Simulation summary

crystal & system & functional & remark & result \\
\hline
amorphous SiO2 with 4.1 OH per nm² & reaction O-H* + MoO2Cl2 → O-MoO2Cl* + HCl at a full inhibitor layer of (diethylamino)trimethylsilane (bound by SiMe3(NEt2) + H* → SiC3H9* + C4H11N; 2.8 per nm²), 1.45 nm² cell, gas at 10 Pa & transition-state theory on HSE06-D3(BJ)//r2SCAN+rVV10 & not checked against measurements; one patch of a glass that a learned potential made; the slab has a lower form; with estimated vibrations & Arrhenius activation energy of the surface reaction starting from the adsorbed state at 400 °C 1.18 eV; log k (base 10, k in s⁻¹) for the surface reaction from the adsorbed state at 400 °C 2.6; log10(k_−1/s⁻¹) for the reverse step at 400 °C 7.5; lg of the reactive collision probability at the surface at 400 °C -10.3 \\
amorphous Si3N4 surface with 4.3 NH2 nm⁻² and 4.3 NH nm⁻² & reaction N-H* + Ru(EtCp)(dmpd) → N-Ru(dmpd)* + EtCpH (Ru(EtCp)(dmpd) = (2,4-dimethylpentadienyl)(ethylcyclopentadienyl)ruthenium) at a full inhibitor layer of acetic acid (bound by AcOH + NH2* → C2H3O2* + NH3; 4.3 per nm²), less one molecule per cell,, 1.16 nm² cell, gas at 10 Pa & transition-state theory on optB88-vdW//r2SCAN+rVV10 & not checked against measurements; a spectator ligand has slipped on or left its metal; its edge-sharing tetrahedra may be unusually reactive; one patch of a glass that a learned potential made; the slab has a lower form; with estimated vibrations & Arrhenius activation energy of the surface reaction starting from the adsorbed state at 250 °C 2.81 eV; log k (base 10, k in s⁻¹) for the surface reaction from the adsorbed state at 250 °C -14.7; log10(k_−1/s⁻¹) for the reverse step at 250 °C 8.6; 250 °C desorption rate constant of the gaseous product, as log10(k/s⁻¹) 12.9; lg of the reactive collision probability at the surface at 250 °C -22.5 \\